1. chalcopyrite CuBSe2, Ge-on-B substitution, 1 in 8: HSE (remark: doubtful: it includes the strain energy of another functional's geometry) substitution energy 1.2 eV